{"compound": "dissociation step *CHCO → *CH + *CO on the (211) facet of Ir", "method": "optB88-vdW//rev-vdW-DF2", "remark": "not checked against measurements", "ΔE of reaction with adsorbates at infinite separation [eV]": -1.21}
{"compound": "elementary step *Co(tmeda)Cl2 + *AlI2 → *Co(tmeda)Cl + *AlClI2 on CoAl(110) (Al/Co-terminated)", "system": "tmeda: tetramethylethylenediamine", "method": "RPBE//rev-vdW-DF2", "remark": "this method puts whole depositions too far uphill; may include the slab's own magnetism; a bond is so stretched that an adsorbate may be little more than its pieces; an adsorbate has partly split", "ΔE of reaction with adsorbates at infinite separation [eV]": -0.96}
{"compound": "interfacial W in the Rh(111)/SiO2(0001) coincidence interface (crystalline SiO2, α-quartz structure, O-terminated)", "system": "A = 0.81 nm² per solute, coincidence lattice of 13:4 surface meshes, azimuthal rotation 13.9°, SiO2 strained by -1.5% and -1.5%", "method": "PBEsol", "remark": "not checked against measurements; an idealized interface, with no sites tried inside the SiO2", "segregation energy at the most stable site, relative to a substitutional site in bulk Rh (negative = favorable segregation) [eV]": -1.10}
{"compound": "dissociation step *Al(CH3)I → *AlI + *CH3 on the (110) facet of Mo", "method": "optB88-vdW//rev-vdW-DF2", "remark": "the same calculation in rev-vdW-DF2 missed its lab check; an adsorbate has partly split; a pose with a barely broken bond is lower; no saddle, as the path falls straight to the products", "energy barrier of the proposed pathway from the adsorbed reactant [eV]": 1.20}
{"compound": "second transition state in the aqueous cleavage of the Si-O bond of Si(OH)2F-OSi(OH)3 (a cluster model of SiO2) by F⁻ with NH4⁺", "system": "3 further explicit waters, etchant at 1 mol/L, its parts already together, associative path; at this point: Si-O breaks", "method": "B3LYP-D4/C-PCM", "Si–O distance to the leaving group [angstrom]": 2.644, "magnitude of the unstable-mode frequency [cm^-1]": 37}
{"compound": "amorphous phase of In-Ga-Zn-O with 1:3:2 cation stoichiometry", "system": "Zn atom (neighbours O at 2.00, 2.05, 2.06, 2.10 and 2.12 Å; nearest metal Ga at 2.96 Å), non-defective cell, melt-quench realization 4", "method": "r2SCAN ΔSCF", "remark": "not checked against measurements; a learned potential made the glass", "Zn 2p binding energy relative to the average for zinc in the defect-free film [eV]": -0.22}
{"compound": "amorphous InGaZnO4 with a low mass density of 4.75 g cm⁻³", "system": "O atom (bonded to 1 In and 2 Ga at 1.85 to 2.20 Å), non-defective cell, melt-quench realization 6", "method": "LAK on r2SCAN geometries", "remark": "such values missed their lab check; a learned potential made the glass", "C_Q (e²qQ/h) of ¹⁷O [MHz]": 4.91}
{"compound": "amorphous Al3O3N", "system": "one H2O molecule, at one cell's lowest site, centred 1.6 Å from the nearest atom of the undisturbed glass, closest contact H to O 1.52 Å, at rest", "method": "r2SCAN+rVV10", "remark": "a learned potential made the glass; bonds of the glass change; for the intact gas, which may also react with the glass", "net charge of the molecule from Bader analysis [e]": -0.13, "maximum intramolecular bond distance [angstrom]": 1.014, "greatest distance moved by any atom of the glass [angstrom]": 0.98, "strain energy of the glass network [eV]": 1.43}
{"compound": "In vacancy near the amorphous HfO2/amorphous In3GaZn2O8 interface", "system": "z = 3.2 Å into amorphous In3GaZn2O8, with z = 0 at interface 1", "method": "TASK", "remark": "one site in one model; the glass itself may hold the carrier; the same calculation in HSE06 missed its lab check", "-1/-3 CTL referenced to the VBM of amorphous In3GaZn2O8 [eV]": 0.69}
{"compound": "corundum (aluminum oxide)", "system": "zinc at the aluminum position, charge +1, spin 1, about C3 symmetry, nucleus: Al with 6 O at 1.84 to 1.98 Å, 1.9 Å from the atom with the most spin, mean of 3 alike", "method": "DD-PBE0 on HSE06 geometries", "remark": "the isotropic part lacks core polarization", "a_iso(²⁷Al) [MHz]": -7.28, "²⁷Al dipolar hyperfine coupling b (A_∥ = a_iso + 2b) [MHz]": 0.68}
{"compound": "Ru (0001), bare", "system": "reaction Hf(MeCp)2Me(OMe) → Hf(MeCp)2(OMe)* + Me* (Hf(MeCp)2Me(OMe) = methoxo(methyl)bis(methylcyclopentadienyl)hafnium) at a full inhibitor layer of bis(dimethylamino)dimethylsilane (bound by SiMe2(NMe2)2 → SiC6H17N2* + ½ H2; 1.9 per nm²), supercell area of 1.57 nm²", "method": "rev-vdW-DF2//r2SCAN+rVV10", "remark": "not checked against measurements; an unconfirmed saddle; the inhibitors move aside, over an unknown barrier", "E_TS relative to the separated reactants [eV]": 1.10, "E_a from the adsorbed state [eV]": 1.80, "change in transition-state energy due to the inhibitor (inhibited − uninhibited, most favorable site on each) [eV]": 2.30}
{"compound": "N2H4* on Rh(111) at an acac precoverage of 1.9 nm⁻²", "system": "1.57 nm² cell, acac: acetylacetonate", "method": "r2SCAN+rVV10//rev-vdW-DF2", "remark": "the same calculation in rev-vdW-DF2 missed its lab check on clean surfaces; the slab's lower magnetic state isn't used; the clean surface's cell may differ in width", "E_ads − E_ads(clean surface), positive if weaker [eV]": -0.56}
{"compound": "germanium", "space_group": "Fd-3m", "system": "(111) extrinsic stacking fault", "method": "r2SCAN", "normal displacement across the fault (positive for expansion) [angstrom]": 0.024}
{"compound": "gas-phase reaction Ta(OMe)5 + NH3 → Ta(NH2)(OMe)4 + MeOH", "method": "transition-state theory on ωB97M(2)//PBE0-D3(BJ)", "remark": "not checked against measurements; the saddle lies below the separated products; the barrier from the reactants' complex may be much higher", "base-10 logarithm of the per-molecule reaction rate in s⁻¹ at 200 °C and p(co-reactant) = 100 Pa": 0.0, "base-10 logarithm of the per-molecule reaction rate in s⁻¹ at 300 °C and p(co-reactant) = 100 Pa": 0.3, "base-10 logarithm of the per-molecule reaction rate in s⁻¹ at 400 °C and p(co-reactant) = 100 Pa": 0.5}
{"compound": "gaseous RuO2Cl2", "system": "name: dichlorodioxoruthenium", "method": "binary-encounter-Bethe (BEB) theory on Hartree-Fock orbitals with an ωB97M-V threshold", "remark": "not checked against measurements; its ionization threshold is unsure; Hartree-Fock's electronic state may differ from DFT's", "k_iz (Maxwellian, T_e = 2 eV) [m³/s]": 1.9e-16, "k_iz (Maxwellian, T_e = 3 eV) [m³/s]": 1.8e-15, "k_iz (Maxwellian, T_e = 5 eV) [m³/s]": 1.3e-14, "k_iz (Maxwellian, T_e = 10 eV) [m³/s]": 7.5e-14}
{"compound": "aqueous-phase peracetic acid oxidation of the Si-Ge bond in a SiH2F-GeH3 cluster representing SiGe", "system": "3 extra explicit H2O, [etchant] = 1 M, multistep oxidation pathway", "method": "PBE0-D3(BJ)/SMD//B3LYP-D4", "remark": "this method missed its lab check; ωB97M-V's barriers for Ge and SiGe are far above those from measured etch rates", "Gibbs free energy barrier at 25 °C (largest rise from the reactants or any preceding minimum) [kJ mol⁻¹]": 59.1, "per-bond log10 TST rate (rate in s⁻¹) for 1 M etchant at T = 25 °C": 2.4}
{"compound": "WSi2", "space_group": "I4/mmm", "system": "Ta migration by the interstitial mechanism", "method": "RPBE on r2SCAN geometries", "remark": "not checked against measurements; may not be converged with the cell's size", "dissolution energy of Ta at the rate-limiting saddle point (reference: bulk tantalum) [eV]": 9.47}
{"compound": "oxidation of the Si–Sn bond in the SiGeSn cluster model SiF3-SnH3 by H2O2 in aqueous solution", "system": "3 extra explicit H2O, [etchant] = 1 M, multistep oxidation pathway", "method": "r2SCAN-D4/SMD//B3LYP-D4", "remark": "this method missed its lab check; the change with temperature is unreliable", "per-bond log10 TST rate (rate in s⁻¹) for 1 M etchant at T = 80 °C": 2.7}
{"compound": "amorphous In-Ga-Zn oxide (In:Ga:Zn = 5:1:3)", "system": "In atom (bonded to 6 O at 2.16 to 2.40 Å), defect-free, quenched sample 1", "method": "LAK on r2SCAN geometries", "remark": "such values missed their lab check, which had only other elements; a learned potential made the glass", "¹¹⁵In quadrupole coupling C_Q (eQV_zz/h) [MHz]": 156}
{"compound": "monoclinic HfO2, space group P21/c, doped with aluminum (18.8% of cation sites) and containing 4.69% compensating oxygen vacancies", "system": "fully relaxed Hf26Al6O61 supercell, one special quasi-random structure", "method": "r2SCAN", "remark": "not checked against measurements", "short lattice constant of the pseudocubic cell [angstrom]": 5.080, "intermediate pseudocubic lattice parameter [angstrom]": 5.081, "length of the longest pseudocubic cell edge [angstrom]": 5.266}
{"compound": "clean NiAl(110)", "system": "surface Ni atom (bonded to 6 Al and 4 Ni, and to B of the adsorbate; 0.1 Å below the adsorbate-free surface's top heavy atom) beside intact adsorbed BCl3, adsorption density 1.08 nm⁻²", "method": "r2SCAN on r2SCAN+rVV10 geometries", "ground-state Bader charge of Ni [e]": -1.69, "final-state partial charge on Ni from Bader analysis, including the charge of the core hole [e]": -0.97}
{"compound": "the Σ33 (225)[1-10] symmetric tilt grain boundary in fcc Au", "method": "PBEsol", "remark": "not checked against measurements; a lower structure may exist; the work of separation may be too high; may not be converged; may depend on the cell's size", "separation energy [J m-2]": 2.00}
{"compound": "gas-phase dissociative electron attachment e⁻ + SnCl2(NMe2)2 → SnCl2(NMe2) + NMe2⁻", "method": "B2GP-PLYP-D3(BJ)//ωB97X-D3(BJ)", "remark": "not checked against measurements", "thermochemical threshold E_th(0 K) [eV]": 1.71}
{"compound": "gas-phase dissociation Te(iPr)Cl⁻ → TeCl + iPr⁻", "method": "ωB97M-V//ωB97X-D3(BJ)", "remark": "not checked against measurements", "reaction energy for dissociation at 0 K [eV]": 3.88}